Calculations on one HCl molecule in densified a-SiO2 (single-cell bottleneck in a ring containing 11 silicon and 11 oxygen atoms, center-to-nearest-atom distance 1.39 Å in the pristine glass, closest approach 2.03 Å between H and O) with r²SCAN on r²SCAN+rVV10 geometries (remark: not checked against measurements; the glass is a bond-switching model; for the intact gas, which may also react with the glass) yield an energy barrier for permeation from the gas phase to the highest saddle point on the most favourable path through the glass of 3.45 eV and an activation energy for diffusion, from the most stable site to the top of the easiest path through the glass of 2.88 eV.
With PBE0-D3(BJ)//ωB97X-D3(BJ), we obtain for gaseous SeS2 (name: selenium disulfide) (remark: not checked against measurements) a first adiabatic ionization energy (cation relaxes to a rearranged structure) of 8.59 eV, a vertical first electron affinity of 2.53 eV and an anion vertical electron detachment energy (VEDE) of 2.70 eV.
With a collision-limit estimate on PBE0-D3(BJ), we obtain for the gas-phase reaction Sb(OH)3 → Sb(OH)2 + OH (remark: not checked against measurements) a log₁₀ of the upper-bound high-pressure-limit rate coefficient in s⁻¹ at 200 °C of -22.3, a log₁₀ of the upper-bound high-pressure-limit rate coefficient in s⁻¹ at 300 °C of -15.3 and a log₁₀ of the upper-bound high-pressure-limit rate coefficient in s⁻¹ at 400 °C of -10.4.
With RPBE//rev-vdW-DF2, we obtain for Ru(10-15): cyclo[CH(O)CHCHCHCHCH]* → cyclo[CCHCH(O)CHCHCH]* + H* (remark: not checked against measurements) a reaction energy E_rxn, non-interacting separate adsorbates of 0.28 eV.
With PBE0-D3(BJ), we obtain for the gas-phase reaction W(NtBu)2(NMe2)2 + NH3 → W(NtBu)2(NH2)(NMe2) + HNMe2 an absolute wavenumber of the transition state's imaginary normal mode of 1231 cm⁻¹, a TS N-H bond distance (cleaving bond) of 1.271 Å, a TS W-N bond distance (cleaving bond) of 2.226 Å, a forming N-H bond length in the transition state of 1.293 Å and a forming W-N bond length in the transition state of 2.237 Å.
Calculations on polar o-HfO2 co-doped on the cation sublattice with Sc (12.5%) and Nb (12.5%) (stress-free, Hf24Sc4Nb4O64 SQS supercell, one configuration) with PBEsol (remark: not checked against measurements) yield a direction-averaged optical permittivity of 5.41.
Calculations on an O atom (bonded to 1 In, 2 Ga and 1 Zn; 3.17 Å from the defect) at interstitial H (charge -1; as a hydroxyl; nearest metals Zn at 2.5 Å, Ga at 2.5 Å, Ga at 2.6 Å, Ga at 2.8 Å and Ga at 3.2 Å) in amorphous In-Ga-Zn oxide (In:Ga:Zn = 2:3:1) with LAK on r²SCAN geometries (remark: such values missed their lab check; a learned potential made the glass; metals trap two of the electrons, and in HSE06 such forms are almost never as stable as charge +1) yield a ¹⁷O C_Q of -3.57 MHz.
Calculations on In2O3 (cubic, Ia-3) with a substitutional Al content of 9.5×10²⁰/cm³ (3.12% of In lattice sites) (neutral dopants periodically arranged on sites of symmetry -3 with 6-fold oxygen coordination, undoped lattice constants from r2SCAN, SOC omitted) with r2SCAN (remark: not checked against measurements; another form is close in energy, and other methods may prefer it) yield an energy separation of filled and empty bands in the doped crystal at the calculated k-points of 1.632 eV.